Simulation summary

[DFT (r2SCAN)] ThIrSi3 in I4mm, Ga substituting for Si (5-fold site), under -2% of biaxial strain in the (001) plane (on the ordered crystal's own axes), 6.67% Ga: D(E) averaged from about 0.4 eV below to about 0.4 eV above E_F = 0.348 states/eV per atom
[DFT (r2SCAN)] Ag₃PSe₄ in Pmn2₁, No. 31, Si substituting for Se (site 1 of 3), 12.5% Si: a = 7.747 Å, lattice constant b = 7.437 Å, c = 6.624 Å, average distance from the dopant site to its nearest neighbor = 2.310 Å, volumetric strain based on volume per atom = -2.214 %